RhIn2 (I4/mcm), (101) surface, 4.3 Å film; DFT-PBEsol; WF 4.22 eV
rhombohedral La₂PTe(112̄0) surface (R3m), slab thickness = 8.5 Å; r2SCAN+SOC; WF 2.75 eV
Mg2Au4AgAl (R-3m), (11-20) surface, 11.4 Å film; WC; WF 4.35 eV
hexagonal titanium gold gallium carbide Ti₄AuGaC₂(112̄0) surface (P6̄m2), slab thickness = 6.1 Å; DFT-HSE06; WF 3.34 eV
tetragonal Fe-Pd-Ni compound Fe₄Pd₄Ni(001) surface (I4/mmm), slab thickness = 3.6 Å; DFT-r2SCAN; WF 4.48 eV
cubic chromium iron silicide CrFeSi(110) surface (F4̄3m), slab thickness = 5.6 Å; TM (remark: doubtful); WF 4.72 eV
tetragonal Cu₂Ca₃O₄Br₂ (I4/mmm), two-dimensional structure, 1L; DFT (LDA) (remark: doubtful); WF 6.08 eV
orthorhombic vanadium manganese silicide V₅Mn₆Si(010) surface (Cmmm), slab thickness = 12.0 Å; DFT-r2SCAN (remark: doubtful); WF 4.70 eV